Simulation summary

Formula, Case, Method, Remark, Result
gaseous PH2(SiH3)⁻, "doublet, anion of: (silyl)phosphine", ωB97X-D3(BJ), the ion is at best metastable, zero-point energy 1.044 eV; lowest harmonic wavenumber 114 cm-1; highest harmonic wavenumber 2407 cm-1
gaseous Ru(CO)4(PMe3)⁻, "doublet, anion of: tetracarbonyl(trimethylphosphine)ruthenium", ωB97X-D3(BJ), the ion is at best metastable, zero-point energy 3.993 eV
gaseous Se(OMe)⁻, "singlet, anion of: methoxoselenium", ωB97X-D3(BJ), -, zero-point energy 1.115 eV; lowest harmonic wavenumber 221 cm-1; highest harmonic wavenumber 3013 cm-1
gaseous Ru(CO)4(PH3)⁺, "doublet, cation of: tetracarbonyl(phosphine)ruthenium", ωB97X-D3(BJ), -, zero-point energy 1.696 eV
gaseous CH2(SiH3)2, "name: 1,3-disilapropane", ωB97X-D3(BJ), -, zero-point energy 2.106 eV
gaseous Si(nBu)F2, name: butyldifluorosilicon, ωB97X-D3(BJ), -, zero-point energy 3.514 eV
gaseous SiHMe2⁺, "singlet, cation of: hydridodimethylsilicon", ωB97X-D3(BJ), -, zero-point energy 2.199 eV
gaseous SiF2(NiPr2), name: (diisopropylamido)difluorosilicon, ωB97X-D3(BJ), -, zero-point energy 5.527 eV